Calculated properties

decomposition of chemisorbed or physisorbed SiF2 to surface-bound SiF and F on Si/Ti-terminated Ti5Si3(0001); harmonic transition-state theory on optB88-vdW//rev-vdW-DF2 (remark: the same calculation in rev-vdW-DF2 missed its lab check on barriers; the program warned about an electronic state; the barrier may be too low, as DFT didn't follow the whole path); log10 of the forward rate constant in s⁻¹ (200 °C) 7.9; log10 of the forward rate constant in s⁻¹ (300 °C) 8.9; log10 of the forward rate constant in s⁻¹ (400 °C) 9.7; log10 of the backward rate constant in s⁻¹ (300 °C, per site at unit coverages) 3.2; log10 of the reaction probability per collision from the gas (300 °C) 0.0
gas-phase reaction Mo(NEt2)4 → MoH(NEt2)3 + EtN=CHMe; transition-state theory on PBE0-D3(BJ) (remark: not checked against measurements; the saddle lies below the separated products; a ground state's spin is unsure; the products need a change of spin); log10 of the high-pressure rate constant in s⁻¹ (200 °C) 0.2; log10 of the high-pressure rate constant in s⁻¹ (300 °C) 2.6; log10 of the high-pressure rate constant in s⁻¹ (400 °C) 4.2
amorphous In-Ga-Zn oxide (In:Ga:Zn = 4:2:3), In atom (bonded to 6 O at 2.09 to 2.42 Å), defect-free, quenched sample 3; DFT-r2SCAN (remark: such values missed their lab check, which had only other elements; a learned potential made the glass); quadrupole coupling C_Q of ¹¹⁵In 95 MHz; field-gradient asymmetry η 0.89
Ge (Fd-3m) with N on 0.781% of the Ge sites (3.4×10²⁰ cm⁻³), periodic array of neutral dopants, at the undoped r2SCAN lattice, no spin-orbit coupling, conduction band edge taken at L; LAK on r²SCAN geometries (remark: not checked against measurements); calculated change in the band gap on doping (between the host-like band edges) 0.024 eV
isolated neutral Co–Co diatomic system, lowest electronic state found, classical scattering by the repulsive part of the potential, by centre-of-mass energy; scalar-relativistic r²SCAN (remark: not checked against measurements); momentum-transfer cross section (at 100 eV) 3.04 Å²; momentum-transfer cross section (at 300 eV) 1.91 Å²; momentum-transfer cross section (at 1000 eV) 1.04 Å²; momentum-transfer cross section (at 3000 eV) 0.558 Å²
α-cristobalite SiO2(101) with 4.9 single silanols per nm², etch step (*O)3Si(SH) + HF(g) + H2O(g) → (*O)3SiF + H2O(g) + H2S(g) (HF replacing SH, with H2O as the proton's relay), 1.63 nm² cell; HSE06-D3(BJ)//r²SCAN+rVV10; calculated gap of the thin slab with its surface states (before the step) 6.45 eV; highest occupied level of the slab (before the step, relative to vacuum) -7.90 eV; lowest unoccupied level of the slab (before the step, relative to vacuum) -1.45 eV; calculated gap of the thin slab with its surface states (at the transition state) 6.66 eV; calculated gap of the thin slab with its surface states (after the step, with any gaseous product gone) 7.57 eV; highest occupied level of the slab (after the step, with any gaseous product gone, relative to vacuum) -8.91 eV
In in place of one Si atom 3.0 Å below the Si-terminated NiSi2(111) surface; r²SCAN+rVV10 on rescaled rev-vdW-DF2 geometries (remark: the same calculation in rev-vdW-DF2 missed its lab check on pure metals); substitution energy (In taken from gaseous InH3 minus 3/2 H2, Si returned to solid Si) -1.21 eV; segregation energy (from the like site 4.6 Å deep, negative if this site is favored) -0.06 eV
adsorbate-free Mo (110) facet, surface Mo atom (bonded to 10 Mo, and to O and C of the adsorbate; level with the adsorbate-free surface's top heavy atom; one of 2 alike) beside intact adsorbed RuCpEt(CO)2, coverage 0.89 per nm²; PBEsol ΔSCF on r²SCAN+rVV10 geometries (remark: its lab check passed, but had no case like this); core-level Mo 3d5/2 binding energy (from the Fermi level, calibrated to one measured line) 227.79 eV; core-level Mo 3d5/2 binding-energy shift (relative to the substrate's own line) -0.10 eV
gas-phase conversion of ZrF4 to Zr(SiH3)F3 via silylation by SiH4 with release of HF; r²SCAN-D4//ωB97X-D3(BJ) (remark: not checked against measurements; the saddle lies below the separated products); activation enthalpy at 298 K (from separated reactants, singlet path) 186.7 kJ/mol
Ru(CO)4* → Ru(CO)3* + CO* on Ru(0001); rev-vdW-DF2 (remark: this method puts whole depositions too far uphill); reaction energy (each species adsorbed separately) -0.49 eV
Ca2TiO4 (Ruddlesden-Popper), (001) film at -2% biaxial strain, space group Pbca, the ideal Ruddlesden-Popper cell's axes a ≤ b; DFT-PBEsol (remark: the same calculation in r2SCAN+rVV10 missed its lab check; r2SCAN+rVV10 missed a lab check of how strain shifts anatase's soft mode); soft-mode frequency along a 109 cm-1; soft-mode frequency along b 109 cm-1; soft-mode frequency along c 301 cm-1; soft-mode share of the ionic permittivity along a 0.32; soft-mode share of the ionic permittivity along b 0.32; soft-mode share of the ionic permittivity along c 0.12
(0001) surface of β-Si3N4 covered by 6.0 NH2 and 6.0 NH per nm², reaction N-H* + N-HfCl3* → (N)2HfCl2* + HCl (later ligand exchange; following N-H* + HfCl4 → N-HfCl3* + HCl; the grafted Hf is bonded to one N and three NH2 of the surface), 1.50 nm² cell; ωB97M-V//r²SCAN+rVV10 (remark: not checked against measurements); reaction energy (to the separated products) 1.56 eV; reaction energy (to the adsorbed products, before desorption) 1.19 eV; desorption energy of the gaseous product 0.37 eV
bare Ir(111), surface Ir atom (bonded to 9 Ir, and to Cl of the adsorbate; level with the adsorbate-free surface's top heavy atom; one of 4 alike) beside reacted InCl3 (split into Cl2In (on Ir) and Cl (on Ir)), coverage 0.98 per nm²; r²SCAN+rVV10 (remark: other products may be lower); shortest bond length Ir-Ir 2.63 Å; longest bond length Ir-Ir 2.80 Å; bond length Ir-Cl (to the adsorbate) 2.50 Å
P21/c ZrO2 with 6.25% of the cations replaced by Y, charge-balanced by O vacancies at 1.56% site concentration, clamped to the polar phase's (111) plane at +1% biaxial strain, in its own lowest orientation, one quasi-random Zr30Y2O63 cell; HSE06 on r²SCAN+rVV10 geometries (remark: not checked against measurements); calculated band gap (counting any defect levels) 5.0 eV
gas-phase dissociative electron attachment e⁻ + CH2=C=CH2 → CH2C≡CH + H⁻, parent molecule: allene; PBE0-D3(BJ)//ωB97X-D3(BJ) (remark: not checked against measurements); thermochemical threshold energy at 0 K 3.18 eV
amorphous HfF4, reaction Hf* + 4 F* + 2 SiH4(g) → Hf vacancy + HfH2F2(g) + 2 SiH3F(g) at a top Hf atom (originally bonded to 6 F), 1.39 nm² cell; RPBE//r²SCAN+rVV10 (remark: r2SCAN+rVV10 missed its lab check on which materials etch; one site of one small amorphous model); overall reaction energy per atom removed 2.93 eV